Simulation summary

## Rh$_5$PtNi$_2$ (Cm)
r²SCAN results
average distance from Rh to its 12 nearest neighbors: 2.661 Å

## Co$_2$RhPd$_{12}$ (C2/m)
r²SCAN results
average distance from Rh to its 12 nearest neighbors: 2.694 Å
average distance from Co to its 12 nearest neighbors: 2.686 Å